First-principles data

compound; symmetry; case; functional; remark; result
La2NiPtZn4; Amm2; -; DFT-r2SCAN; metallic, and in good metals electrons carry most of the heat; "electronic part of the thermal conductivity at 300 K derived from the electrical resistivity via the W–F law 21 W/m·K; bulk-to-shear modulus ratio 2.83; longitudinal sound velocity 3.70 km s⁻¹; shear wave velocity 1.81 km s⁻¹; average speed of sound 2.04 km s⁻¹; TD 226 K; minimum lattice thermal conductivity 0.57 W/m·K"
LiCuCrF6; C2/c; -; r2SCAN+U; -; "electron effective mass at 14° from [10−1] 2.6 m_0; electron effective mass at 19° from [101] 7.9 m_0"
FeRh2; I41/amd; -; DFT-HSE06; -; theoretical Eg 0.00 eV
KPmSe2; R-3m; -; r2SCAN+rVV10; -; "ab-plane hole mass 0.53 m_0; hole effective mass along c 2.7 m_0"
Cs2IrF7; C2/c; Ir-193 Moessbauer spectrometry; DFT-r2SCAN; -; Ir isomer shift relative to Ir metal -0.91 mm/s
Sc5In2Si2; Cmce; -; DFT-r2SCAN; -; V/N 21.3 Å³/atom
Ag3Bi; P6_3/mmc; -; DFT-r2SCAN; -; "real dielectric function ε1(633 nm) -10; imaginary part of the relative permittivity at 633 nm 20"
La2RhZn; P2/m; -; DFT-r2SCAN; -; "bare conduction-electron plasma energy Ep 3.78 eV; smallest principal Drude plasma energy ħω_p 3.23 eV; lowest plasmon energy 11.31 eV; absorptance averaged over the solar spectrum in the opaque limit 43 %; VLT (10 nm film) 22 %; spectral extent of optical hyperbolicity 0.00 eV"
Ti6InSb2; P-62m; -; DFT-r2SCAN; -; "color coordinate L* 75; redness (a*) 2; CIELAB b* -3; C* value in CIELAB color space 4"
ScZr3O; Pm-3m; -; DFT-r2SCAN; -; "Sc 3d orbital occupancy per atom 1.8; band center ε_3d − EF of occupied Sc states -1.06 eV; Zr 4d orbital occupancy per atom 3.0; band center ε_4d − EF of occupied Zr states -1.56 eV; O 2p orbital occupancy per atom 4.8; band center ε_2p − EF of occupied O states -6.95 eV"
Rb2TcCl5F; I4mm; -; r2SCAN+rVV10; -; formation energy from the elements -1.92 eV per atom
ScIrCuIn; F-43m; -; DFT-r2SCAN; -; theoretical band gap with SOC 0.00 eV